First-principles data

Within binary-encounter-Bethe (BEB) theory on G0W0 levels//ωB97X-D3(BJ), gaseous Ni(CO)2 (name: dicarbonylnickel) (remark: not checked against measurements) is found to have a total electron-impact ionization cross section at 8 eV of 0.0246 Å², a total electron-impact ionization cross section at 10 eV of 0.533 Å², a total electron-impact ionization cross section at 12 eV of 1.06 Å², a total electron-impact ionization cross section at 15 eV of 1.75 Å², a total electron-impact ionization cross section at 20 eV of 3.42 Å² and a total electron-impact ionization cross section at 30 eV of 6.36 Å².

Within binary-encounter-Bethe (BEB) theory on G0W0 levels//ωB97X-D3(BJ), gaseous BH2(PH3) (name: dihydrido(phosphine)boron) (remark: not checked against measurements) is found to have a total electron-impact ionization cross section at 8 eV of 0.229 Å², a total electron-impact ionization cross section at 10 eV of 0.655 Å², a total electron-impact ionization cross section at 12 eV of 1.00 Å², a total electron-impact ionization cross section at 15 eV of 1.99 Å², a total electron-impact ionization cross section at 20 eV of 4.02 Å² and a total electron-impact ionization cross section at 30 eV of 6.64 Å².

Within binary-encounter-Bethe (BEB) theory on G0W0 levels//ωB97X-D3(BJ), gaseous InMe(NH2) (name: amido(methyl)indium) (remark: not checked against measurements) is found to have a total electron-impact ionization cross section at 8 eV of 0.0904 Å², a total electron-impact ionization cross section at 10 eV of 0.553 Å², a total electron-impact ionization cross section at 12 eV of 1.32 Å², a total electron-impact ionization cross section at 15 eV of 2.58 Å², a total electron-impact ionization cross section at 20 eV of 4.90 Å² and a total electron-impact ionization cross section at 30 eV of 8.02 Å².

gaseous VCl (name: vanadium monochloride) was studied in binary-encounter-Bethe (BEB) theory on G0W0 levels//ωB97X-D3(BJ) (remark: not checked against measurements), where its total electron-impact ionization cross section at 8 eV equals 0.0667 Å², its total electron-impact ionization cross section at 10 eV equals 0.452 Å², its total electron-impact ionization cross section at 12 eV equals 1.17 Å², its total electron-impact ionization cross section at 15 eV equals 2.70 Å², its total electron-impact ionization cross section at 20 eV equals 4.64 Å² and its total electron-impact ionization cross section at 30 eV equals 6.89 Å².

Within binary-encounter-Bethe (BEB) theory on G0W0 levels//ωB97X-D3(BJ), gaseous AlH(NHtBu) (name: (tert-butylamido)hydridoaluminium) (remark: not checked against measurements) is found to have a total electron-impact ionization cross section at 8 eV of 0.0526 Å², a total electron-impact ionization cross section at 10 eV of 0.596 Å², a total electron-impact ionization cross section at 12 eV of 1.33 Å², a total electron-impact ionization cross section at 15 eV of 3.36 Å², a total electron-impact ionization cross section at 20 eV of 7.57 Å² and a total electron-impact ionization cross section at 30 eV of 13.3 Å².

Within binary-encounter-Bethe (BEB) theory on G0W0 levels//ωB97X-D3(BJ), gaseous InMe(OSiMe3) (name: methyl(trimethylsiloxo)indium) (remark: not checked against measurements) is found to have a total electron-impact ionization cross section at 8 eV of 0.0373 Å², a total electron-impact ionization cross section at 10 eV of 0.334 Å², a total electron-impact ionization cross section at 12 eV of 1.23 Å², a total electron-impact ionization cross section at 15 eV of 3.67 Å², a total electron-impact ionization cross section at 20 eV of 8.92 Å² and a total electron-impact ionization cross section at 30 eV of 16.1 Å².

gaseous Fe(CO)(NO) (name: carbonyl(nitrosyl)iron) was studied in binary-encounter-Bethe (BEB) theory on G0W0 levels//ωB97X-D3(BJ) (remark: not checked against measurements; spin-contaminated), where its total electron-impact ionization cross section at 8 eV equals 0.0146 Å², its total electron-impact ionization cross section at 10 eV equals 0.397 Å², its total electron-impact ionization cross section at 12 eV equals 0.941 Å², its total electron-impact ionization cross section at 15 eV equals 1.73 Å², its total electron-impact ionization cross section at 20 eV equals 3.52 Å² and its total electron-impact ionization cross section at 30 eV equals 6.49 Å².

gaseous NbS2 (name: niobium disulfide) was studied in binary-encounter-Bethe (BEB) theory on Hartree-Fock orbitals with an ωB97M-V threshold (remark: not checked against measurements), where its total electron-impact ionization cross section at 8 eV equals 0.00537 Å² and its total electron-impact ionization cross section at 10 eV equals 0.530 Å².

gaseous La(NMe2)3 (name: tris(dimethylamido)lanthanum) was studied in binary-encounter-Bethe (BEB) theory on G0W0 levels//ωB97X-D3(BJ) (remark: not checked against measurements), where its total electron-impact ionization cross section at 8 eV equals 0.295 Å², its total electron-impact ionization cross section at 10 eV equals 1.75 Å², its total electron-impact ionization cross section at 12 eV equals 3.67 Å², its total electron-impact ionization cross section at 15 eV equals 7.13 Å², its total electron-impact ionization cross section at 20 eV equals 14.4 Å² and its total electron-impact ionization cross section at 30 eV equals 24.4 Å².

gaseous W(C2Me2)(CO)5 (name: (2-butyne)pentacarbonyltungsten) was studied in binary-encounter-Bethe (BEB) theory on Hartree-Fock orbitals with an ωB97M-V threshold (remark: not checked against measurements), where its total electron-impact ionization cross section at 8 eV equals 0.212 Å², its total electron-impact ionization cross section at 10 eV equals 1.24 Å², its total electron-impact ionization cross section at 12 eV equals 2.47 Å², its total electron-impact ionization cross section at 15 eV equals 4.41 Å², its total electron-impact ionization cross section at 20 eV equals 8.62 Å² and its total electron-impact ionization cross section at 30 eV equals 17.0 Å².

gaseous HfH(NMe2) (name: (dimethylamido)hydridohafnium) was studied in binary-encounter-Bethe (BEB) theory on G0W0 levels//ωB97X-D3(BJ) (remark: not checked against measurements; the spin-orbit correction may lower a closed shell slightly too much), where its total electron-impact ionization cross section at 8 eV equals 0.911 Å², its total electron-impact ionization cross section at 10 eV equals 2.03 Å², its total electron-impact ionization cross section at 12 eV equals 3.36 Å², its total electron-impact ionization cross section at 15 eV equals 5.37 Å², its total electron-impact ionization cross section at 20 eV equals 8.59 Å² and its total electron-impact ionization cross section at 30 eV equals 12.6 Å².

Within binary-encounter-Bethe (BEB) theory on G0W0 levels//ωB97X-D3(BJ), gaseous Ru(C2H4) (name: (ethylene)ruthenium) (remark: not checked against measurements) is found to have a total electron-impact ionization cross section at 8 eV of 0.378 Å², a total electron-impact ionization cross section at 10 eV of 1.66 Å², a total electron-impact ionization cross section at 12 eV of 3.13 Å², a total electron-impact ionization cross section at 15 eV of 5.27 Å², a total electron-impact ionization cross section at 20 eV of 8.38 Å² and a total electron-impact ionization cross section at 30 eV of 12.2 Å².

gaseous CoCp(CO)(NMe3) (name: carbonyl(cyclopentadienyl)(trimethylamine)cobalt) was studied in binary-encounter-Bethe (BEB) theory on Hartree-Fock orbitals with an ωB97M-V threshold (remark: not checked against measurements; a ground state's spin is unsure), where its total electron-impact ionization cross section at 8 eV equals 0.416 Å², its total electron-impact ionization cross section at 10 eV equals 1.31 Å², its total electron-impact ionization cross section at 12 eV equals 2.29 Å², its total electron-impact ionization cross section at 15 eV equals 3.92 Å², its total electron-impact ionization cross section at 20 eV equals 8.43 Å² and its total electron-impact ionization cross section at 30 eV equals 16.2 Å².

Within binary-encounter-Bethe (BEB) theory on G0W0 levels//ωB97X-D3(BJ), gaseous MoOCl(NEtMe) (name: chloro(ethylmethylamido)oxomolybdenum) (remark: not checked against measurements; a ground state's spin is unsure) is found to have a total electron-impact ionization cross section at 8 eV of 0.0116 Å², a total electron-impact ionization cross section at 10 eV of 0.318 Å², a total electron-impact ionization cross section at 12 eV of 1.04 Å², a total electron-impact ionization cross section at 15 eV of 3.36 Å², a total electron-impact ionization cross section at 20 eV of 8.04 Å² and a total electron-impact ionization cross section at 30 eV of 14.7 Å².

Within binary-encounter-Bethe (BEB) theory on Hartree-Fock orbitals with an ωB97M-V threshold, gaseous AsMe2(NEtMe) (name: (ethylmethylamino)dimethylarsine) (remark: not checked against measurements) is found to have a total electron-impact ionization cross section at 8 eV of 0.0190 Å², a total electron-impact ionization cross section at 10 eV of 0.619 Å², a total electron-impact ionization cross section at 12 eV of 1.41 Å², a total electron-impact ionization cross section at 15 eV of 3.12 Å², a total electron-impact ionization cross section at 20 eV of 7.53 Å² and a total electron-impact ionization cross section at 30 eV of 14.0 Å².

Within binary-encounter-Bethe (BEB) theory on G0W0 levels//ωB97X-D3(BJ), gaseous YMe2 (name: dimethylyttrium) (remark: not checked against measurements) is found to have a total electron-impact ionization cross section at 8 eV of 0.810 Å², a total electron-impact ionization cross section at 10 eV of 1.80 Å², a total electron-impact ionization cross section at 12 eV of 2.98 Å², a total electron-impact ionization cross section at 15 eV of 4.95 Å², a total electron-impact ionization cross section at 20 eV of 7.83 Å² and a total electron-impact ionization cross section at 30 eV of 11.1 Å².